Calculated properties

low-density non-crystalline InGaZnO4 (mass density 5.24 g/cm³), O atom (of a hydroxyl; neighbours Ga at 1.89 Å (which has 4 O), In at 2.31 Å (4 O); H at 0.975 Å; 0.97 Å from the defect) at interstitial H (charge -1; as a hydroxyl; nearest metals Ga at 2.5 Å, In at 2.8 Å, Zn at 3.1 Å, Ga at 3.2 Å and Zn at 5.4 Å)
functional: r2SCAN ΔSCF
remark: a learned potential made the glass; it may ionize in a larger cell; metals trap two of the electrons, and in HSE06 such forms are almost never as stable as charge +1; includes a lasting rearrangement of the glass; without the cell's charged background, about 0.2 eV higher per unit of positive charge
core-level O 1s binding-energy shift (relative to its element's mean in the defect-free film): 1.74 eV

hydroxylated α-cristobalite SiO2(101) (single silanols, 4.9 OH/nm²), O atom (in Cl3H2HfO2Y; bonded to Hf and Y) of the adsorbed product of the step Y-O-H* + HfCl4 → Y-O-HfCl3* + HCl (earlier: YCp3 binds at O-H and loses Cp as CpH, then H2O replaces the grafted group's Cp with OH, releasing CpH (twice)), at a coverage of 0.61/nm²
functional: PBEsol ΔSCF on r2SCAN+rVV10 geometries
remark: not checked against measurements; one OH had gained or lost an atom beforehand, which the equation doesn't show; the product may have lower forms
core-level O 1s binding-energy shift (relative to O bonded to 2 H in gaseous H2O): -3.63 eV

amorphous Ga2O3, O atom (of a hydroxyl; neighbours Ga at 1.89 Å (which has 5 O), Ga at 1.96 Å (5 O); H at 0.980 Å; 0.98 Å from the defect) at interstitial H (charge -1; as a hydroxyl; nearest metals Ga at 2.4 Å, Ga at 2.4 Å, Ga at 2.5 Å, Ga at 2.8 Å and Ga at 3.2 Å)
functional: r2SCAN ΔSCF
remark: a learned potential made the glass; metals trap two of the electrons, and in HSE06 such forms are almost never as stable as charge +1; includes a lasting rearrangement of the glass; without the cell's charged background, about 0.2 eV higher per unit of positive charge
core-level O 1s binding-energy shift (relative to its element's mean in the defect-free film): 0.83 eV

m-HfO2(001) on a-SiO2, O atom (bonded to 2 Hf at 1.92 to 1.93 Å with an angle of 139°; 2.3 Å from the defect's centre; 0.3 Å into the monoclinic HfO2 from the interface) at interstitial H (charge -1; 1.2 Å into the monoclinic HfO2 from the interface) in a stack
functional: r2SCAN ΔSCF on HSE06 geometries
remark: atoms' shifts narrowly missed their lab check; one small model of the interface
core-level O 1s binding-energy shift (relative to the mean line inside the monoclinic HfO2 without the defect): -1.11 eV

single-layer MoS2 with an amorphous Al2O3 overlayer, O atom (bonded to 1 S at 1.53 Å and 1 Al at 1.87 Å with an angle of 149°; 0.0 Å from the defect's centre; 0.2 Å into the amorphous Al2O3 from the interface) at an O dangling bond (backed by one Al) (charge +1; 0.2 Å into the amorphous Al2O3 from the interface) in a stack
functional: r2SCAN ΔSCF on HSE06+D3(BJ) geometries
remark: atoms' shifts narrowly missed their lab check; one small model of the interface; atoms move off their sites
core-level O 1s binding-energy shift (relative to the mean line inside the amorphous Al2O3 without the defect): 1.62 eV